ScRh2Si in Cmcm
functional: DFT-r2SCAN
color coordinate L*: 74
CIE 1976 a* coordinate: 0.00
color parameter b*: 6
C*ab: 6